Simulation summary

Q: What does r²SCAN give for a Zr-on-Bi substitution (site 2 of 2) in SrBi$_2$O$_4$ in #12 (1 in 8)?
A: The computed largest E$_g$ near the Fermi energy is 1.641 eV and the computed highest occupied to lowest unoccupied eigenvalue gap is 0.893 eV.

Task: estimate the HSE06 result for TaRh in #51 (remark: doubtful: it includes the strain energy of another functional's geometry).
Answer: formation energy from the elements -0.61 eV atom⁻¹

Task: estimate the HSE06 result for Pb substituting for Au in Ra2AuInO4 in P4/mmm (1 in 4) (remark: doubtful: the cell's symmetry or starting geometry may have kept it from a lower structure).
Answer: computed largest E$_g$ near the Fermi energy 0.869 eV and computed highest occupied to lowest unoccupied eigenvalue gap 0.000 eV

Q: What does HSE06 give for Nb3Mo2Co in P4/mmm?
A: The computed energy band gap is 0.00 eV.

Task: estimate the HSE06 result for the Sc$_2$Pd$_2$Sn(100) surface in #127 (11.2 Å film).
Answer: density of electronic states g(E) within roughly 0.2 eV on either side of the Fermi level 0.393 states/eV per atom

Task: estimate the r²SCAN result for a (100) film of CaPt2Ga2 (about 8 Å thick (on the ordered crystal's own axes), with Eu for the outermost Ca).
Answer: work function Φ 3.81 eV

Task: estimate the PBEsol+SOC result for a Co-on-Rh substitution (site 4 of 4) in W$_2$Rh$_9$Zn in #123 (11.1% Co).
Answer: density of electronic states g(E) within roughly 0.4 eV on either side of the Fermi level 0.871 states/eV per atom

Task: estimate the PBEsol result for an Ag-on-Sn substitution in MnCo$_2$Sn in #225 (1 in 8).
Answer: density of electronic states g(E) within roughly 0.4 eV on either side of the Fermi level 0.611 states/eV per atom, near-E$_F$ spin polarization 32.40 %, net spin magnetic moment per cell 38.15 Bohr magnetons and largest local spin magnetic moment μ$_{spin}$ 3.091 Bohr magnetons

Q: What does PBEsol give for a Li-on-Cd substitution in copper cadmium germanium selenide (Cu$_2$CdGeSe$_4$) in #7 (1 in 4)?
A: The energy of substitution is -0.90 eV.

Task: estimate the PBEsol result for the (10-10) surface of CePdCd in P-62m (13.1 Å film).
Answer: work function Φ 3.03 eV

Task: estimate the PET-OMAD-S (machine-learned potential) result for a Ba-on-Sr substitution (4-fold site) in ordered Sr$_{4.5}$Ca$_{0.5}$Si$_3$ in #12 (1 in 18).
Answer: energy of substitution 0.37 eV

Q: What does TASK give for a neutral Li interstitial in KNaTeBr6 in P312 (27-atom cell)?
A: The net spin magnetic moment per cell is 1 Bohr magnetons and the largest local spin magnetic moment μ$_{spin}$ is 0.135 Bohr magnetons.